Calculations on CaPd10P3 (Fm-3m) with r2SCAN meta-GGA yield a reflectance (450 nm) of 46 %, a reflectance (550 nm) of 52 %, a reflectance (633 nm) of 59 % and a reflectance (650 nm) of 59 %.
With r2SCAN meta-GGA, we obtain for Ca2P3Pt7Ti (I-4m2) a unscreened plasma energy of free electrons of 2.56 eV, a least unscreened plasma energy over polarisations of 1.75 eV, a lowest plasmon of 14.44 eV, a sunlight absorbed by an opaque piece of 46 %, a daylight through a 10 nm film of 22 % and a width of hyperbolic range of 0.00 eV.